Compound	System	Theory	Remark	Result
chlorine-passivated (2×1) reconstruction of the germanium (001) surface, outside the reaction site	reaction GaCl3(g) → GaCl2* + Cl* (dissociative adsorption) at the two atoms of one dimer (bare Ge and bare Ge), 2.56 nm² slab cell	r2SCAN+rVV10	this method missed its lab check on barriers; a higher saddle may lie on the way; a lower path may exist; the saddle covers only a later part of the step; the saddle covers only part of the step	reverse activation energy 0.09 eV
(101)-oriented alpha-cristobalite SiO2 with a silanol number of 4.9 OH/nm2 (all single silanols)	reaction Ta-O-H* + SiH3(NiPr2) → Ta-O-SiH3* + HNiPr2 (next cycle's ligand exchange; following O-H* + TaCl5 → O-TaCl4* + HCl and then O-TaCl4* + H2O → O-TaCl3(OH)* + HCl and then O-TaCl3(OH)* + H2O → O-TaCl2(OH)2* + HCl and then O-TaCl2(OH)2* + H2O → O-TaCl(OH)3* + HCl and then O-TaCl(OH)3* + H2O → O-Ta(OH)4* + HCl; the grafted Ta is bonded to one O and one OH of the surface), periodic cell with a 1.63 nm² cross section	HSE06-D3(BJ)//r2SCAN+rVV10 with a ωB97M-V cluster correction	r2SCAN+rVV10 missed its lab check on barriers; a barrierless path may exist; a higher saddle may lie on the way; the saddle covers only a later part of the step; the saddle covers only part of the step	reverse barrier from the adsorbed products 0.45 eV
near-interface oxygen vacancy in a-La2O3/a-SiO2	0.3 Å into the amorphous SiO2 from interface 1, total charge 0, reaction: the O vacancy + H2 → 2 H on its cations	r2SCAN+rVV10	one path at one site in one model; the H2 is bound to the site; not checked against measurements	reverse activation energy 0.90 eV
monoclinic ZrO2(-111) hydroxylated with 2.3 terminal and 2.3 bridging OH plus 2.3 H2O per nm²	etch step *Zr + *OH + HF(g) + NH3(g) → *Zr-F + H2O(g) + NH3(g) (HF turning OH into H2O, with NH3 as the proton's relay), periodic slab with a lateral area of 1.33 nm²	HSE06-D3(BJ)//r2SCAN+rVV10	not checked against measurements; a higher saddle may lie on the way; the product is barely a minimum; the saddle covers only a later part of the step; the saddle covers only part of the step	reverse barrier from the adsorbed products 0.03 eV
threefold-coordinated Si atom bonded to two Si and one O, close to the HfSiO4/Si(001) interface	0.6 Å into the Si from interface 2, the lower (001) face of Si against HfSiO4, total charge +1, reaction: Si-H → bare Si + H in a nearby bond	HSE	one path at one site in one model; the products have a lower arrangement; this method missed its lab check	reverse activation energy 0.47 eV
a-Si2N2O with coverages of 1.7 nm⁻² for NH2, 3.4 nm⁻² for OH and 3.4 nm⁻² for NH	etch step (*N)(*O)2Si(NH2) + HCl(g) → (*N)(*O)2SiCl + NH3(g) (HCl replacing NH2), cleavage of the 1.71 Å bond of the Si initially coordinated by O at 1.63 and 1.64 Å and N at 1.71 and 1.72 Å, cell area 1.18 nm²	RPBE//r2SCAN+rVV10	r2SCAN+rVV10 missed its lab check on barriers; a higher saddle may lie on the way; its edge-sharing tetrahedra may be unusually reactive; one patch of a glass that a learned potential made; one site of one small amorphous model; the saddle covers only a later part of the step; the saddle covers only part of the step; the surface is metastable, as it has a lower form	reverse barrier from the adsorbed products 1.01 eV
NH2/NH-terminated β-Si3N4(0001) (6.0 NH2/nm², 6.0 NH/nm²)	etch step (*N)2(*NH)Zr(NH2) + HF(g) + H2O(g) → (*N)2(*NH)ZrF + H2O(g) + NH3(g) (HF replacing NH2, with H2O as the proton's relay; Zr in place of the reacting Si atom; the site also has a dative bond to *NH), periodic slab with a lateral area of 1.50 nm²	HSE06-D3(BJ)//r2SCAN+rVV10 with a ωB97M-V cluster correction	r2SCAN+rVV10 missed its lab check on barriers; a barrierless path may exist; a higher saddle may lie on the way; the saddle covers only a later part of the step; the saddle covers only part of the step; the saddle may be that of another motion	reverse barrier from the adsorbed products 0.17 eV
(110)-oriented InP with a clean surface	etch step *InCl + Cl2(g) → *InCl-Cl + Cl (on 1 P), where Cl is shared with In (Cl2 splitting its Cl-Cl bond; once the site has reacted with 1 Cl2), lateral cell area of 1.47 nm²	RPBE//r2SCAN+rVV10	not checked against measurements; a barrierless path may exist; a higher saddle may lie on the way; a lower path may exist; the saddle covers only a later part of the step; the saddle covers only part of the step	reverse activation energy 0.13 eV
fluorinated (10-10) facet of wurtzite-phase ZnO carrying 11.9 F per square nanometre	ligand transfer F* + SiF3Cl → Cl* + SiF4, which hands Cl to a top Zn atom (originally bonded to 4 F and 1 O), lateral cell area of 1.34 nm²	ωB97M-V//r2SCAN+rVV10	r2SCAN+rVV10 missed its lab check on barriers; a higher saddle may lie on the way; other bonds change too; the saddle covers only a later part of the step; the saddle covers only part of the step; the saddle may be that of another motion; the surface is metastable, as it has a lower form	reverse barrier from an intermediate 1.05 eV
two-Si-backed N dangling-bond trap near the Si2N2O-on-Si(001) interface	3.2 Å into the amorphous Si2N2O from interface 2, total charge 0, reaction: N• + H2 → N-H + H	RPBE	one path at one site in one model; only one step of a longer route, starting from an intermediate; not checked against measurements	reverse activation energy 0.39 eV
As dangling bond (back-bonded to two Ga) near the Al2O3/As-terminated GaAs(001) interface	0.7 Å into the GaAs from interface 1, the upper As-terminated (001) face of GaAs against Al2O3, total charge +1, reaction: As-H → bare As + H in a nearby bond	HISS	one path at one site in one model; a route with other bond changes is lower; the bonds that change differ from those named; not checked against measurements	reverse activation energy 0.84 eV
H/Si(110) at a coverage of one H on every top-layer Si atom	etch step (*Si)(*SiH)2Si• + IF5(g) → (*Si)(*SiH)2SiF + IF4(g) (the dangling bond taking F from IF5), periodic slab with a lateral area of 1.25 nm²	rev-vdW-DF2//r2SCAN+rVV10	r2SCAN+rVV10 missed its lab check on barriers; a state is metallic, and so sensitive to the k-mesh; semilocal DFT tends to lower or remove radicals' barriers	reverse barrier from the adsorbed products 2.28 eV; max(E_later − E_earlier) over all pairs of states on the reaction pathway, desorption included 0.75 eV
bare GaP(110)	etch step *GaF + HF(g) → *GaF-F + H (on 1 P) (HF splitting its H-F bond; once the site has reacted with 1 HF), 1.25 nm² cell	r2SCAN+rVV10	not checked against measurements; other bonds change too; the product isn't quite the equation's	reverse activation energy 1.37 eV
dangling bond on an N atom bonded to three Ga, near the Al2SiO5–GaN(0001) interface	1.1 Å into the GaN from interface 2, the N face, (000-1), of GaN against Al2SiO5, total charge +1, reaction: among the atoms of N-H + H on an anion, a step that breaks N-H and O-H and forms N-H and O-H	HSE	one path at one site in one model; a more direct path may be much lower; more than one step, with one saddle converged; not checked against measurements	reverse activation energy 1.79 eV
TiN(100) surface without adsorbates	reaction RuO4 → RuO3* + O* (dissociative adsorption), 1.16 nm² slab cell	r2SCAN+rVV10	this method missed its lab check on barriers; a higher saddle may lie on the way; other bonds change too; the saddle covers only a later part of the step; the saddle covers only part of the step	reverse activation energy 0.82 eV
bare GaAs(110)	reaction Ti(NMe2)4 → Ti(NMe2)3* + NMe2* (dissociative adsorption), 1.35 nm² cell	r2SCAN+rVV10	this method missed its lab check on barriers; a higher saddle may lie on the way; the saddle covers only a later part of the step; the saddle covers only part of the step; the saddle may be that of another motion	reverse activation energy 0.47 eV